Formula  Symmetry  Functional  Result
orthorhombic Ca$_{8}$Mn$_{5}$Ti$_{3}$O$_{23}$  Pmm2  r2SCAN+U  mean Bader effective charge Q$_{B}$ of Ca 1.62 e; mean Bader effective charge Q$_{B}$ of Mn 1.95 e; mean Bader effective charge Q$_{B}$ of Ti 2.32 e; mean Bader effective charge Q$_{B}$ of O -1.29 e
Pt2AgIn  Cmmm  r²SCAN  absorption cross section per unit volume of a small sphere in water from 400 to 700 nm 18 μm²/μm³; absorption cross section per unit volume of a small sphere in water from 700 to 1350 nm 5.2 μm²/μm³